We ran optB88-vdW on LaYAg2Te4 in P21 (remark: doubtful: it includes the strain energy of another functional's geometry) and found that its energy of mixing from YAgTe2 and LaAgTe2 in the P212121 structure is 3.084 meV/atom.